First-principles data

- orthorhombic Pd2ZrSi2 (Cmc21, no. 36), neutral Pd(Si) center (5-fold site), 30 atoms per supercell, pure elements as reference: DFT-HSE06 (remark: doubtful: it includes the strain energy of another functional's geometry) E_form 1.58 eV
- HfZr3P4 (P3m1), neutral P interstitial, 32-atom cell, from the pure elements: DFT-r2SCAN E_form 3.31 eV
- anticotunnite Li2S, neutral V(Li) center (4-fold site), 48-atom cell, Li-rich growth conditions: DFT-PBEsol E_form 3.14 eV
- YScInN3 (C2), neutral Sc-on-Y antisite (site 2 of 2), 48-atom cell, from the pure elements: SevenNet-l3i5+D3(BJ) (machine-learned potential) E_form -0.29 eV
- monoclinic ordered Mg0.2Zn0.8Se0.8Te0.2 (Cm, no. 8), neutral V(Se) center (site 4 of 4), 30 atoms per supercell, pure elements as reference: SCAN+rVV10 (remark: doubtful: it includes the strain energy of another functional's geometry) E_form 4.02 eV
- orthorhombic Al4CuRh3 (Pmmm, no. 47), neutral V(Cu) center, 32 atoms per supercell, pure elements as reference: PET-OMAD-S (machine-learned potential) E_form 0.37 eV
- double perovskite ZnUBa2O6, neutral V(O) center, 40 atoms per supercell, pure elements as reference: DFT-r2SCAN (remark: doubtful: the cell isn't fully relaxed) E_form 4.40 eV
- MgLaCu (P-62m), neutral Cu vacancy (9-fold site), 27-atom cell, from the pure elements: r2SCAN+SOC (remark: doubtful: it includes the strain energy of another functional's geometry) E_form 0.71 eV